{"formula": "TiTaN2", "sg": "I41/amd", "case": "Ga on N's site, an ordered alloy", "xc": "optB86b-vdW on r²SCAN geometries", "remark": "not checked against measurements", "heat of solution of gallium (references: bulk Ga, N2) [eV]": 6.96}
{"formula": "B1 MgO", "case": "gold atom occupying a magnesium lattice site, defect charge of -1", "xc": "r2SCAN meta-GGA", "remark": "such values missed their lab check", "initial-state O 1s core-level shift (CLS) in binding energy vs. pristine bulk, mean over 6 atoms 2.3 Å from the defect centre [eV]": -0.64}